Calculated properties

- pseudomorphic Fe film on fcc Co(100): rev-vdW-DF2 (remark: the same calculation in r2SCAN+rVV10 missed its lab check on wetting; the program warned about an electronic state) formation energy per atom of monolayer 3 relative to the unstrained bulk metal 0.08 eV